Calculated properties

We ran HSE06 on YScIn2N4 (P2/m) and found that its calculated largest spacing between adjacent energy levels near the Fermi level is 2.933 eV and its calculated energy gap between occupied and unoccupied states is 2.933 eV. When CsK2YI6 (R3) is calculated with HSE06, the calculated largest spacing between adjacent energy levels near the Fermi level is 4.710 eV and the calculated energy gap between occupied and unoccupied states is 4.710 eV. We ran r²SCAN on a neutral lead vacancy (site 2 of 2) in InPb2I5 (Fmmm) (32-atom cell) and found that its calculated largest spacing between adjacent energy levels near the Fermi level is 2.006 eV and its calculated energy gap between occupied and unoccupied states is 0.000 eV. When a silicon dopant on a phosphorus site in PH4I (P4/nmm) (1 in 8) is calculated with optB86b-vdW (remark: doubtful: the moment doesn't fit the electron count, so bands are partly filled on this k-mesh), the calculated largest spacing between adjacent energy levels near the Fermi level is 3.807 eV and the calculated energy gap between occupied and unoccupied states is 0.000 eV. When a sulfur dopant on an arsenic site (site 2 of 2) in Ga6P3As2Sb (Cm) (1 in 6) is calculated with r²SCAN, the calculated largest spacing between adjacent energy levels near the Fermi level is 0.746 eV and the calculated energy gap between occupied and unoccupied states is 0.000 eV. When CuFeBr3I (P1) is calculated with PBEsol, the calculated largest spacing between adjacent energy levels near the Fermi level is 0.471 eV and the calculated energy gap between occupied and unoccupied states is 0.471 eV. When a tellurium dopant on a chlorine site in Ba3SiCl2 (Immm) (1 in 10) is calculated with HSE06, the calculated largest spacing between adjacent energy levels near the Fermi level is 0.249 eV and the calculated energy gap between occupied and unoccupied states is 0.000 eV. When MgCd4Hg3S8 (P3m1) is calculated with HSE06, the calculated largest spacing between adjacent energy levels near the Fermi level is 1.324 eV and the calculated energy gap between occupied and unoccupied states is 1.324 eV.